According to HSE06, the (11-20) surface of ordered Ba0.5Ca0.5S (space group P6_3/mmc, No. 194) (6.2 Å film) has a surface energy σ of 0.70 J/m².